Computed values

Task: estimate the DFT (r2SCAN) result for GeSe2 in P3121 (remark: doubtful).
Answer: me* 0.48 mₑ

Q: What does DFT (LDA) give for PbHgTe2 (lead mercury telluride) in No. 38 (external pressure of 4 GPa)?
A: The density of states within about 0.2 eV of the Fermi energy is 0.448 states/eV per atom and the mean Fermi velocity ⟨vF⟩ is 4.746 10⁵ m/s.

Task: estimate the MACE-MPA-0+D3(BJ) (machine-learned potential) result for SnGe5Se12 in No. 5 (+1% uniaxial strain parallel to [100]).
Answer: strain energy 0.309 meV/atom and longitudinal stress in uniaxial tension (+) or compression (−) 0.346 GPa

Task: estimate the DFT-PBEsol result for Fe3Te4 in C2/m (remark: not the ground state).
Answer: E_f -0.1 eV/atom

Q: What does PET-OMat-S (machine-learned potential) give for Cu2HgSnS3Te in Cm (+3.6% shear strain between [001] and [010])?
A: The strain energy is 2.278 meV/atom and the τ is 0.856 GPa.

Q: What does DFT (r2SCAN) give for Mo4Fe intermetallic in No. 87?
A: The density of states within about 0.2 eV of the Fermi energy is 0.655 states/eV per atom, the near-EF spin polarization is 18.62 % and the maximum local spin moment is 2.775 μB.

Q: What does DFT-PBEsol give for Ba4SbTe2I in No. 139?
A: The lowest q = 0 optical phonon frequency ν_opt (minus sign if imaginary) is 38.37 cm-1.

Task: estimate the HSE06+D3 result for CS2 in R-3c.
Answer: volumetric mass density 1.391 g/cc, mean nearest-neighbor separation 1.542 Å, cell length a 12.54 Å, unit cell dimension c 16.03 Å and mean first-shell distance at the S site 1.542 Å
As measured, CS2 (phase not stated) has a density of 1.5539 g/cm³ (157.5 K).